* amorphous SiO2 surface with an OH density of 4.1 nm⁻², reaction O-H* + O-Ni(C5H5)* → (O)2Ni* + CpH (later ligand exchange; following O-H* + NiCp2 → O-Ni(C5H5)* + CpH; the grafted Ni is bonded to one O and one OH of the surface), 1.45 nm² cell: rev-vdW-DF2//r2SCAN+rVV10 (remark: r2SCAN+rVV10 missed its lab check on barriers; a higher saddle may lie on the way; a lower path may exist; one patch of a glass that a learned potential made) activation energy 1.28 eV, ΔE‡_rev (adsorbed products) 0.61 eV, overall activation energy, largest rise from any state to a later one, with desorption included 1.78 eV
* otherwise H-passivated Si(001)-2×1 surface, reaction SiH3* → SiH* + H2(g) (elimination from an adsorbed fragment; the group's H leaves with one of its own H atoms) at the two atoms of one dimer (Si-SiH3 and Si-H), 2.36 nm² cell: RPBE//r2SCAN+rVV10 (remark: not checked against measurements) energy barrier from a local minimum to a saddle point, largest along the path 2.10 eV, backward barrier, largest climb from a minimum to a saddle 0.22 eV
* slab of Ge(110) whose top-layer atoms are each capped with one F, etch step (*Ge)(*GeF)GeF2 + HF(g) → (*Ge)GeF3 + *GeHF (HF breaking the Ge-Ge chain bond; once the site has reacted with 1 F2), 1.36 nm² cell: r2SCAN+rVV10 (remark: this method missed its lab check on barriers) intrinsic activation barrier (referenced to the adsorbed reactants) 1.42 eV, relative TS energy (separated reactants = 0) 0.95 eV, reverse barrier 1.46 eV
* β-Si3N4(0001) with NH2 at 6.0 × 10¹⁴ cm⁻² and NH at 6.0 × 10¹⁴ cm⁻², reaction N-Ta(NH2)2(NMe2)2* + NH3 → N-Ta(NH2)3(NMe2)* + HNMe2 (co-reactant's ligand exchange; following N-H* + Ta(NMe2)5 → N-Ta(NMe2)4* + HNMe2 and then N-Ta(NMe2)4* + NH3 → N-Ta(NH2)(NMe2)3* + HNMe2 and then N-Ta(NH2)(NMe2)3* + NH3 → N-Ta(NH2)2(NMe2)2* + HNMe2; the grafted Ta is bonded to one NH of the surface), 1.50 nm² cell: RPBE//r2SCAN+rVV10 (remark: r2SCAN+rVV10 missed its lab check on barriers) transition-state energy above the adsorbed reactants 1.21 eV, relative energy of the TS (separated reactants = 0) 1.14 eV, ΔE‡_rev (adsorbed products → TS) 0.21 eV
* Si0.5Ge0.5(100)-(2×1), with one H on each dimer atom, etch step (*Si)2(*SiH)Ge(OH) + H2O(g) + H2O(g) → (*Si)2Ge(OH)2 + *SiH2 + H2O(g) (H2O breaking the Ge-Si dimer bond, with a second H2O as the proton's relay), at the Ge that starts bonded to O at 1.81, Si at 2.40, Si at 2.41 and Si at 2.46 Å, whose 2.46 Å bond breaks, 1.22 nm² cell: RPBE//r2SCAN+rVV10 (remark: r2SCAN+rVV10 missed its lab check on barriers; a lower path may exist; one random arrangement of the alloy; the saddle may be that of another motion) intrinsic activation barrier (referenced to the adsorbed reactants) 1.53 eV, relative TS energy (separated reactants = 0) 1.45 eV, ΔE‡_rev (adsorbed products → TS) 1.17 eV